Simulation summary

* NbMoS4 (P-6m2), +0.5% uniaxial strain along [1-100]: DFT (LDA) electronic DOS in a window of about ±0.2 eV centered on the Fermi energy 0.426 states/eV per atom
* alpha-mercuric iodide (P4_2/nmc), -2.4% biaxial strain in the (001) plane: LDA (VWN) calculated minimum direct energy gap 0.915 eV; vs experimental value: unstrained HgI2 (tetragonal (red), P42/nmc): band gap = 2.1 eV (single crystal)
* cubic PbSrHf2O6 (Fm-3m): DFT (LDA) crystallographic density D_x 9.200 g/cm³, average distance from each atom to its closest neighbor 2.204 Å, lattice constant a 8.143 Å, average distance from the Hf site to its 6 nearest neighbors 2.036 Å
* hexagonal LaIr3Ge2 (P6/mmm), +3% uniaxial strain along [1-100]: DFT (r2SCAN) (remark: without LO-TO splitting) highest optical phonon frequency at Γ 265 cm⁻¹
* tetragonal ordered InAs0.5Sb0.5 (P-4m2), at 3 GPa: DFT-PBE volumetric strain -5.989 %
* monoclinic ordered Hf0.25Zr0.75Se2 (C2/m): DFT (r2SCAN) formation energy -1.49 eV/atom
* cubic Mn3AlC (Pm-3m): r²SCAN+rVV10 electronic DOS in a window of about ±0.2 eV centered on the Fermi energy 0.528 states/eV per atom, spin polarization near E_F -36.63 %, largest single-site spin moment (m_max) 3.251 Bohr magnetons; vs experimental value: ordered moment = 1.25 μB (perovskite type, for Mn)
* hexagonal ordered Hf0.5Zr0.5N (P-6m2): DFT (LDA) electronic DOS in a window of about ±0.2 eV centered on the Fermi energy 0.270 states/eV per atom